Crystal	Space group	Case	Functional	Remark	Result
Sn$_2$Ag$_3$Sb	P4/mmm, no. 123	-	vdW-DF2	doubtful	reflectance at 589 nm 74.99 %; refractive index at 589 nm 1.533; extinction coefficient at 589 nm 4.255
Pd$_2$Ni$_3$Co	P3m1, no. 156	-	PBEsol	-	net magnetic moment 0.69 μB per atom
AlPt$_{12}$Cr$_3$	P4/mmm, no. 123	-	HISS	doubtful: the run may have ended in a false, metastable or unconverged electronic or spin state	net magnetic moment 0.40 μB per atom
stannite HgCu$_2$GeS$_4$	I$\bar{4}$2m, no. 121	(100)-plane biaxial strain: +1%	r²SCAN+D3(BJ)-ATM+SOC	-	energy relative to the unstrained cell 0.977 meV/atom; mean in-plane stress, positive in tension 0.800 GPa